Compound  System  Functional  Remark  Intrinsic coercive field from the path's steepest slope (forward) [MV/cm]  Intrinsic coercive field from the path's steepest slope (backward) [MV/cm]
polar orthorhombic (Pca21) HfO2 with N on 3.12% of the anion sites and F on 3.12% of the anion sites  stress-free, Hf32O60N2F2 cell, uniform polarization reversal with the polar and spacer layers swapping roles  r2SCAN+rVV10  this method missed its lab check; another path to the same state is lower; real films switch at far lower fields  17.7  10.7
Sr and Sn co-doped wurtzite AlN (12.5% and 12.5% of cation sites, respectively)  no applied stress, one quasirandom Al36Sr6Sn6N48 supercell, single-domain homogeneous reversal by way of the h-BN-type structure  r2SCAN+rVV10  this method missed its lab check; real films switch at far lower fields  41.2  43.0
calcium-doped HfO2 in the polar Pca2_1 phase, Ca on 6.25% of cation sites with compensating V_O on 3.12% of O sites  (001) thin film, in-plane biaxial strain -2%, one Hf30Ca2O62 quasirandom supercell, homogeneous ferroelectric switching along the polar/spacer layer-exchange path  PBEsol  the same calculation in r2SCAN+rVV10 missed its lab check; real films switch at far lower fields  11.5  5.2
polar orthorhombic (Pca21) ZrO2 with Zn on 3.12% of the cation sites and compensating vacancies on 1.56% of the O sites  (001) film at -2% biaxial strain, one quasi-random Zr31ZnO63 cell, uniform polarization reversal with oxygen crossing the cation planes, through Pbcm  PBEsol  the same calculation in r2SCAN+rVV10 missed its lab check; real films switch at far lower fields  15.4  16.2
strontium-doped Hf0.5Zr0.5O2 in the polar Pca2_1 phase, Sr on 3.12% of cation sites with compensating V_O on 1.56% of O sites  (001) film, -1% biaxial strain, Zr16Hf15SrO63 SQS cell, homogeneous polarization switching via the tetragonal phase  PBEsol  the same calculation in r2SCAN+rVV10 missed its lab check; real films switch at far lower fields  10.3  6.9
europium-doped HfO2 in the polar Pca2_1 phase, Eu on 12.5% of cation sites with compensating V_O on 3.12% of O sites  zero stress, single Hf28Eu4O62 SQS, homogeneous polarization switching via Pbcm, O ions crossing the cation planes  r²SCAN  the same calculation in r2SCAN+rVV10 missed its lab check; real films switch at far lower fields  22.2  31.4
wurtzite AlN with 2.08% of the anions replaced by P  homogeneous ferroelectric switching via the layered hexagonal (h-BN-like) state, Al48PN47 supercell, zero external stress  LDA  the same calculation in r2SCAN+rVV10 missed its lab check; real films switch at far lower fields  28.7  28.7
wurtzite AlN with Mg on 8.33% of the cation sites and Si on 8.33% of the cation sites  (0001) film at +3% biaxial strain, one quasi-random Al40Mg4Si4N48 cell, uniform polarization reversal through the layered hexagonal structure  r²SCAN  the same calculation in r2SCAN+rVV10 missed its lab check; real films switch at far lower fields  25.2  25.2
polar orthorhombic (Pca21) HfO2 with Gd on 6.25% of the cation sites and compensating vacancies on 1.56% of the O sites  (001) film at -3% biaxial strain, one quasi-random Hf30Gd2O63 cell, uniform polarization reversal through the tetragonal structure  r²SCAN  the same calculation in r2SCAN+rVV10 missed its lab check; real films switch at far lower fields  15.7  11.9
Pca2₁ Hf0.5Zr0.5O2 with Sc on 12.5% and W on 6.25% of the cation sites  σ = 0, one Hf13Zr13Sc4W2O64 SQS supercell, coherent polarization reversal with polar/spacer layer exchange  r²SCAN  the same calculation in r2SCAN+rVV10 missed its lab check; another path to the same state is lower; real films switch at far lower fields  10.3  12.4
polar orthorhombic (Pca21) Hf0.5Zr0.5O2 with Mg on 6.25% of the cation sites and compensating vacancies on 3.12% of the O sites  (001) film at 0% biaxial strain, one quasi-random Hf15Zr15Mg2O62 cell, uniform polarization reversal through the tetragonal structure  LDA  the same calculation in r2SCAN+rVV10 missed its lab check; the tetragonal structure is distorted; real films switch at far lower fields  10.3  8.2
Pca2₁ Hf0.5Zr0.5O2 with 6.25% La on cation sites and 3.12% H on anion sites  zero stress, single Hf15Zr15La2O62H2 SQS, homogeneous polarization switching via Pbcm, O ions crossing the cation planes  r2SCAN+rVV10  this method missed its lab check; real films switch at far lower fields  15.3  15.1
Pca2₁ Hf0.5Zr0.5O2 with 3.12% Y on cation sites and 1.56% F on anion sites  zero stress, single Zr16Hf15YO63F SQS, homogeneous polarization switching via Pbcm, O ions crossing the cation planes  r²SCAN  the same calculation in r2SCAN+rVV10 missed its lab check; real films switch at far lower fields  16.1  16.1
zinc-doped Hf0.5Zr0.5O2 in the polar Pca2_1 phase, Zn on 3.12% of cation sites with compensating V_O on 1.56% of O sites  (001) film, 0% biaxial strain, Zr16Hf15ZnO63 SQS cell, homogeneous polarization switching via the tetragonal phase  r2SCAN+rVV10  this method missed its lab check; real films switch at far lower fields  10.9  10.3
aluminum-doped HfO2 in the polar Pca2_1 phase, Al on 12.5% of cation sites with compensating V_O on 3.12% of O sites  (111) thin film, in-plane biaxial strain 0%, one Hf28Al4O62 quasirandom supercell, homogeneous ferroelectric switching along the polar/spacer layer-exchange path  r²SCAN  the same calculation in r2SCAN+rVV10 missed its lab check; a more distorted form of the stress-free polar phase is lower; another path to the same state is lower; real films switch at far lower fields  6.8  9.8